DFT results

## La5Pb3S (space group P63/mcm), neutral H interstitial, 36-atom cell
HSE06 results
density of states within about 0.4 eV of the Fermi energy: 0.468 states/eV per atom

## Ti$_3$IrO (space group Cmcm, No. 63), substitutional Mn impurity at the Ir site (MnIr), 1 in 6
GGA-PBEsol results
density of states within about 0.4 eV of the Fermi energy: 0.647 states/eV per atom